DFT results

ZnCdAs4 [F222], 1 + 1 superlattice | PBEsol | volume: 23 Å³ per atom
RhAuCd4 [P4/mmm] | r2SCAN | volume: 22 Å³ per atom